one F atom replacing one O atom in amorphous In-Zn oxide (In:Zn atomic ratio 1:3), O site originally coordinated by three Zn (1.95, 1.99, 2.04 Å) and one In (2.08 Å), E_F at the CBM, referenced to ½F2 and ½O2 by HSE06 (relaxed in HSE06) (remark: a learned potential made the glass; not checked against measurements; one site in one model; may include the glass's own relaxation; the ion has left its site, so it's more like an interstitial near a neutral vacancy) → ΔE_f (charge -1) 0.31 eV